First-principles data

formula & space group & system & theory & peak relaxation-time-normalized power factor at 300 K [×10¹⁰ W/(m K² s)] & peak relaxation-time-normalized power factor at 600 K [×10¹⁰ W/(m K² s)] & peak relaxation-time-normalized power factor at 900 K [×10¹⁰ W/(m K² s)] \\
\hline
BiScO3 & C2/c & electrons & HSE06 + spin-orbit coupling & 3.3 & 9.0 & 17 \\
Ba$_2$Ga$_2$SiO$_7$ & P2$_1$ & mobile electrons & r2SCAN + spin-orbit coupling & 2.7 & 7.4 & 13 \\